{"compound": "TiMo2Si2C5", "space_group": "R3m, no. 160", "system": "-2% (0001) biaxial strain", "method": "DFT-r2SCAN", "ε⊥ (normal to the (0001) plane) [%]": 1.395}